DFT results

formula, space group, system, theory, result
monoclinic HfO2, P21/c, "In on Hf's site next to Zr on Hf's site, charge 0, spin 1/2, about C1 symmetry", HSE06, total hafnium spin population -0.03 electrons; total indium spin population 0.00 electrons; total oxygen spin population 1.03 electrons; total zirconium spin population 0.00 electrons
hafnon (HfSiO4), -, "P_Si–Ti_Hf, charge 0, spin 1/2, about C2v symmetry", HSE06, total hafnium spin population 0.01 electrons; total oxygen spin population 0.07 electrons; total phosphorus spin population 0.00 electrons; total silicon spin population 0.00 electrons; total titanium spin population 0.92 electrons